According to LDA, W₃Ge₂Si₄ [Fmm2] (remark: doubtful: it includes the strain energy of another functional's geometry) has an E_f of -0.27 eV/atom. At the Stillinger-Weber (force field) level, 4H-ZnS [P6₃mc] ((0001) in-plane biaxial strain of +3.6%, no out-of-plane cell relaxation) shows an elastic strain energy of 24.84 meV/atom and a mean in-plane stress σ_∥ (positive = tensile) of 5.580 GPa.